Calculated properties

formula, symmetry, theory, remark, result
FeNi₆Rh, "P6̄m2, hexagonal", r2SCAN, -, elastic tensor component C11 356 GPa; elastic tensor component C12 158 GPa; elastic tensor component C13 137 GPa; elastic tensor component C33 372 GPa; elastic tensor component C44 60.2 GPa
AgNiO₁₂P₄, "C2/c, monoclinic", r2SCAN+U, -, elastic tensor component C11 66.5 GPa; elastic tensor component C12 34.3 GPa; elastic tensor component C13 32.7 GPa; elastic tensor component C22 136 GPa; elastic tensor component C23 60.2 GPa; elastic tensor component C33 94.2 GPa
Mo₂Ni₃Pt₄, "C2/m, monoclinic", r2SCAN, -, elastic tensor component C11 413 GPa; elastic tensor component C12 224 GPa; elastic tensor component C13 173 GPa; elastic tensor component C22 374 GPa; elastic tensor component C23 226 GPa; elastic tensor component C33 417 GPa
C₁₈H₁₆N₂, "P1̄, triclinic", r2SCAN+rVV10, -, elastic tensor component C24 -8.8 GPa; elastic tensor component C25 1.4 GPa; elastic tensor component C26 -1.2 GPa; elastic tensor component C34 -3.8 GPa; elastic tensor component C35 -9.1 GPa; elastic tensor component C36 2.9 GPa
C13H16AgBrN2, P-1, r2SCAN+rVV10, -, elastic tensor component C45 -3.7 GPa; elastic tensor component C46 1.4 GPa; elastic tensor component C56 -2.0 GPa
CuSe₂Zr₆, "P6̄2m, hexagonal", r2SCAN, -, elastic tensor component C11 210 GPa; elastic tensor component C12 88.9 GPa; elastic tensor component C13 83.3 GPa; elastic tensor component C33 189 GPa; elastic tensor component C44 71.5 GPa
ScY₃, "Imm2, orthorhombic", r2SCAN, -, elastic tensor component C44 27.3 GPa; elastic tensor component C55 26.7 GPa; elastic tensor component C66 28.3 GPa
AsTeS2, P1, r2SCAN+rVV10, -, elastic tensor component C24 -1.9 GPa; elastic tensor component C25 1.0 GPa; elastic tensor component C26 -0.3 GPa; elastic tensor component C34 1.0 GPa; elastic tensor component C35 -1.4 GPa; elastic tensor component C36 -0.6 GPa
Ce₂O₁₂W₃, "C2/c, monoclinic", r2SCAN+U, -, elastic tensor component C46 -4.0 GPa
Ag₃IrMg₄, "P4/mmm, tetragonal", r2SCAN, -, elastic tensor component C11 127 GPa; elastic tensor component C12 71.2 GPa; elastic tensor component C13 67.2 GPa; elastic tensor component C33 105 GPa; elastic tensor component C44 62.5 GPa; elastic tensor component C66 62.8 GPa
jarandolite (B₃CaH₃O₇), -, r2SCAN, -, elastic tensor component C44 49.3 GPa; elastic tensor component C55 55.5 GPa; elastic tensor component C66 40.1 GPa; elastic tensor component C15 -36.4 GPa; elastic tensor component C25 16.2 GPa; elastic tensor component C35 -22.0 GPa
BBaS₄Sc, "P2₁/m, monoclinic", r2SCAN, elastically unstable, elastic tensor component C46 -2.1 GPa
AgAuGaSc, "F4̄3m, cubic", r2SCAN, -, elastic tensor component C11 116 GPa; elastic tensor component C12 111 GPa; elastic tensor component C44 48.1 GPa
IrScZr, "Pnma, orthorhombic", r2SCAN, -, elastic tensor component C11 144 GPa; elastic tensor component C12 92.2 GPa; elastic tensor component C13 92.5 GPa; elastic tensor component C22 180 GPa; elastic tensor component C23 108 GPa; elastic tensor component C33 189 GPa
gadolinium oxybromide (GdOBr), "P4/nmm, tetragonal", r2SCAN+rVV10, -, elastic tensor component C11 148 GPa; elastic tensor component C12 40.2 GPa; elastic tensor component C13 24.3 GPa; elastic tensor component C33 24.9 GPa; elastic tensor component C44 23.8 GPa; elastic tensor component C66 56.0 GPa
AgAl₅Pd₄, "P4/mmm, tetragonal", r2SCAN, -, elastic tensor component C11 192 GPa; elastic tensor component C12 140 GPa; elastic tensor component C13 135 GPa; elastic tensor component C33 184 GPa; elastic tensor component C44 85.0 GPa; elastic tensor component C66 88.6 GPa
C12H10Br4Hg2N4, P-1, r2SCAN+rVV10, -, elastic tensor component C11 18.5 GPa; elastic tensor component C12 7.5 GPa; elastic tensor component C13 12.8 GPa; elastic tensor component C22 30.7 GPa; elastic tensor component C23 8.1 GPa; elastic tensor component C33 24.8 GPa
ordered Sr₀.₂₅Ca₀.₇₅MnO₃, "Pm, monoclinic", r2SCAN+U, -, elastic tensor component C46 0.1 GPa
CoCu₃O₆, "Cmmm, orthorhombic", r2SCAN+U, -, elastic tensor component C11 235 GPa; elastic tensor component C12 120 GPa; elastic tensor component C13 133 GPa; elastic tensor component C22 378 GPa; elastic tensor component C23 135 GPa; elastic tensor component C33 290 GPa
Ca₂Ir₂Zn₃, "C2/m, monoclinic", r2SCAN, -, elastic tensor component C46 0.2 GPa
I₆O₁₈Rb₂Sn, "R3̄, rhombohedral", r2SCAN, -, elastic tensor component C11 62.9 GPa; elastic tensor component C12 19.2 GPa; elastic tensor component C13 8.1 GPa; elastic tensor component C33 52.2 GPa; elastic tensor component C44 20.5 GPa; elastic tensor component C14 -1.5 GPa
Ti6RhIr, Cmmm, r2SCAN, -, elastic tensor component C11 245 GPa; elastic tensor component C12 104 GPa; elastic tensor component C13 108 GPa; elastic tensor component C22 262 GPa; elastic tensor component C23 122 GPa; elastic tensor component C33 249 GPa
C₁₂H₂₄N₃O₁₂Tb, "R3, rhombohedral", r2SCAN+rVV10, -, elastic tensor component C11 30.5 GPa; elastic tensor component C12 10.5 GPa; elastic tensor component C13 13.4 GPa; elastic tensor component C33 50.3 GPa; elastic tensor component C44 13.0 GPa; elastic tensor component C14 1.1 GPa
Al₂Bi₂CaO₇, "R32, rhombohedral", r2SCAN, -, elastic tensor component C11 124 GPa; elastic tensor component C12 74.0 GPa; elastic tensor component C13 21.5 GPa; elastic tensor component C33 114 GPa; elastic tensor component C44 19.6 GPa; elastic tensor component C14 1.4 GPa